formula; symmetry; system; theory; average volume per atom [Å3/atom]
O₄TiW; Pnc2, no. 30; -0.8% uniaxial strain along [100]; PBE; 10.9
Hf₂N₅TiZr₂; R-3m, no. 166; +0.5% biaxial strain in the (0001) plane; SevenNet-l3i5 (machine-learned potential); 11.6